First-principles data

According to DFT (r2SCAN), AgMgZnF6 in No. 15 has an elastic stiffness constant C11 of 137 GPa, an elastic stiffness constant C12 of 70.1 GPa, an elastic stiffness constant C13 of 61.2 GPa, an elastic stiffness constant C22 of 115 GPa, an elastic stiffness constant C23 of 55.3 GPa and an elastic stiffness constant C33 of 80.7 GPa.
At the DFT (r2SCAN) level, rhodarsenide (Rh2As) shows an elastic stiffness constant C11 of 230 GPa, an elastic stiffness constant C12 of 163 GPa, an elastic stiffness constant C13 of 187 GPa, an elastic stiffness constant C22 of 284 GPa, an elastic stiffness constant C23 of 173 GPa and an elastic stiffness constant C33 of 311 GPa.
According to DFT (r2SCAN), Ca3Zn4Si4 in No. 71 has an elastic stiffness constant C11 of 164 GPa, an elastic stiffness constant C12 of 25.5 GPa, an elastic stiffness constant C13 of 39.0 GPa, an elastic stiffness constant C22 of 110 GPa, an elastic stiffness constant C23 of 30.7 GPa and an elastic stiffness constant C33 of 173 GPa.
According to DFT (r2SCAN), Nb2VB2 in No. 127 has an elastic stiffness constant C11 of 508 GPa, an elastic stiffness constant C12 of 124 GPa, an elastic stiffness constant C13 of 142 GPa, an elastic stiffness constant C33 of 479 GPa, an elastic stiffness constant C44 of 214 GPa and an elastic stiffness constant C66 of 173 GPa.
According to DFT (r2SCAN), Mg4Pt2In3 in C2/m has an elastic stiffness constant C44 of 54.5 GPa, an elastic stiffness constant C55 of 20.4 GPa, an elastic stiffness constant C66 of 39.1 GPa, an elastic stiffness constant C15 of -8.4 GPa, an elastic stiffness constant C25 of 1.0 GPa and an elastic stiffness constant C35 of -14.0 GPa.
According to DFT (r2SCAN), LuAlSi in No. 63 has an elastic stiffness constant C44 of 65.0 GPa, an elastic stiffness constant C55 of 58.3 GPa and an elastic stiffness constant C66 of 98.3 GPa.
At the DFT (r2SCAN) level, AuZnGa in No. 216 shows an elastic stiffness constant C11 of 107 GPa, an elastic stiffness constant C12 of 93.6 GPa and an elastic stiffness constant C44 of 17.4 GPa.
At the r2SCAN+rVV10 level, Ag2GeSbTe4 in No. 10 shows an elastic stiffness constant C44 of 32.5 GPa, an elastic stiffness constant C55 of 32.1 GPa, an elastic stiffness constant C66 of 30.1 GPa, an elastic stiffness constant C15 of -11.7 GPa, an elastic stiffness constant C25 of 11.8 GPa and an elastic stiffness constant C35 of 0.0 GPa.
According to DFT (r2SCAN), K2Ca2(CO3)3 in No. 146 has an elastic stiffness constant C11 of 69.4 GPa, an elastic stiffness constant C12 of 38.8 GPa, an elastic stiffness constant C13 of 38.6 GPa, an elastic stiffness constant C33 of 79.9 GPa, an elastic stiffness constant C44 of 27.2 GPa and an elastic stiffness constant C14 of -5.0 GPa.
At the DFT (r2SCAN) level, TiV5Mo6 in Immm shows an elastic stiffness constant C11 of 284 GPa, an elastic stiffness constant C12 of 161 GPa, an elastic stiffness constant C13 of 229 GPa, an elastic stiffness constant C22 of 352 GPa, an elastic stiffness constant C23 of 161 GPa and an elastic stiffness constant C33 of 285 GPa.
At the r2SCAN+U level, SrFe(PO4)F2 in No. 14 shows an elastic stiffness constant C46 of -8.1 GPa.
At the DFT (r2SCAN) level, LaAlSn2 in P4/mmm shows an elastic stiffness constant C11 of 96.2 GPa, an elastic stiffness constant C12 of 38.5 GPa, an elastic stiffness constant C13 of 46.5 GPa, an elastic stiffness constant C33 of 90.6 GPa, an elastic stiffness constant C44 of 41.4 GPa and an elastic stiffness constant C66 of 40.3 GPa.